Simulation summary

| formula | space group | case | theory | remark | result |
|---|---|---|---|---|---|
| K4OBr2 | I4/mmm | (100) surface, 7.7 Å film | r2SCAN+D4 | - | ionisation energy 2.5 eV |
| BaAsF | C2/m | (010) facet, 6.7 Å film | HSE06 hybrid DFT | doubtful: it includes the strain energy of another functional's geometry | γ_surf 0.2 J m-2 |
| Pb2SSe | I41/amd | (110) facet, 8.5 Å film | TASK | - | E_vac − E_CBM 2.5 eV |
| WMoTe4 | Pmn21 | As substituting for Te (site 1 of 4), 6.25% As | r2SCAN+D3(BJ) | - | average DOS within approximately ±0.4 eV of the Fermi level 0.270 states/eV per atom |